Simulation summary

* (100) SrScAs surface in I4/mmm, No. 139, 4.4 Å thin film: DFT-r2SCAN DOS near EF (about ±0.2 eV) 1.734 states/eV per atom
* ZrSnS3Se in Cm, Br substituting for S (site 4 of 6), 8.33% Br: r2SCAN+D3(BJ) lattice parameter along the a axis 24.99 Å, lattice constant b 3.707 Å, lattice constant c 6.538 Å, average bond length at the dopant site (3 nearest neighbors) 2.856 Å, change in average atomic volume 2.012 %
* Pd₆NiAl₂, (001) film, t_film ≈ 12 Å, surface ∥ parent {110}_tet, Mg replacing the outermost Al: DFT-HSE06 total magnetic moment per atom 0.20 μ_B/atom
* orthorhombic LaTiO3 in Pnma, Sr substituting for La, 1 in 8: DFT-r2SCAN DOS near EF (about ±0.4 eV) 0.445 states/eV per atom
* barium magnesium fluoride, (010) film, thickness ≈ 7 Å, H substituted for the outermost F: DFT-HSE06 calculated electronic band gap 4.48 eV
* Hf6NiSi2 in P-62m, Ge substituting for Si, 1 in 6: DFT-HSE06 energy of substitution 0.04 eV
* RbK₃Na₂Bi₂ in P3m1, No. 156, point defect V_K[0] (next to 4 Bi, 3 K, 3 Na and 1 Rb), relative to the pure elements, supercell of 32 atoms: r2SCAN-L (remark: doubtful: it includes the strain energy of another functional's geometry) formation enthalpy 1.14 eV
* Sn₃ReSe₈ in Cm, No. 8: rev-vdW-DF2 DOS near EF (about ±0.4 eV) 0.357 states/eV per atom
* AgHg₂I₅ in P1, No. 1: DFT-HSE06 calculated largest gap near EF 2.371 eV, calculated occupied-unoccupied gap 2.371 eV
* Mg2Cd3S4Se in Imm2: DFT-PBEsol volume per atom 24.5 Å^3/atom
* Sc₅Co₂ in C2/c, No. 15: SOGGA DOS near EF (about ±0.4 eV) 1.144 states/eV per atom
* (010) Zr₃Ni₂Si₄ surface in C2/m, No. 12, 7.8 Å thin film: DFT-r2SCAN surface energy per unit area 2.02 J m⁻²
* FeNi₅Pt₈In₂ in Fmmm, No. 69: DFT-r2SCAN D_calc 15.55 g cm⁻³, avg. NN distance rNN 2.636 Å, lattice parameter along the a axis 7.427 Å, lattice constant b 7.871 Å, lattice constant c 15.63 Å, avg. distance from Fe to its 12 NNs 2.675 Å
* ZrNbIr₁₀ in C2/m, No. 12: BLYP volume per atom 15.9 Å^3/atom
* Sr₃V₂AsO₇ in Cm, No. 8, dopants on nearby sites: PET-OMat-S (machine-learned potential) pairwise interaction energy ΔE_int (positive = repulsive) -2.657 eV
* (112̄0) AlB2-type chromium diboride surface, 7.4 Å thin film: DFT-PBEsol total magnetic moment per atom 0.12 μ_B/atom
* Pb₃SnSe₄ in Pmn2₁, No. 31, point defect Sb_Pb (site 1 of 2), substituted fraction x = 1/12: BEEF-vdW (remark: doubtful: it includes the strain energy of another functional's geometry) energy of substitution 1.14 eV
* TaCu₃Zn₂ in P4/mmm, No. 123, point defect Zn_Cu[0] (13-fold site), cell size N_atoms = 24: DFT-r2SCAN mean outward displacement of first-shell atoms from the defect site 0.020 Å, max. displacement of host atoms 0.058 Å
* H-phase Ti₂AlN, point defect F_N, substituted fraction x = 1/8: DFT-r2SCAN lattice parameter along the a axis 2.973 Å, lattice constant c 13.73 Å, average bond length at the dopant site (6 nearest neighbors) 2.222 Å, change in average atomic volume 0.547 %
* NbPt₆Sn in P4/mmm, No. 123, point defect Pt_Nb[0], cell size N_atoms = 32: DFT-PBEsol DOS near EF (about ±0.4 eV) 0.552 states/eV per atom
* (100) Ba₃IrO₇ surface in P4/mbm, No. 127, 7.8 Å thin film: HISS largest single-site spin moment (m_max) 0.976 μ_B
* (100) Cd₂HgTe₃ surface in Pmn2₁, No. 31, 4.6 Å thin film: optB88-vdW calculated electronic band gap 1.89 eV
* Nb₃B₂ in P4/mbm, No. 127, point defect Mn_Nb (12-fold site), doped with 4.17% manganese: DFT-r2SCAN DOS near EF (about ±0.4 eV) 0.307 states/eV per atom
* Ga₆P₃As₂Sb in Pmm2, No. 25, point defect V_P[0] (site 3 of 3), relative to the pure elements, supercell of 24 atoms: SCAN+rVV10 (remark: doubtful: it includes the strain energy of another functional's geometry) formation enthalpy 2.88 eV